DFT results

Crystal; System; Method; new Ti-F bond length in the product [Å]
hydroxylated (101) face of α-cristobalite (SiO2) bearing 4.9 Q³ silanols per nm²; "etch step (*O)3Ti(OH) + HF(g) → (*O)3TiF + H2O(g) (HF replacing OH; Ti in place of the reacting Si atom), periodic slab with a lateral area of 1.63 nm²"; r2SCAN+rVV10; 1.76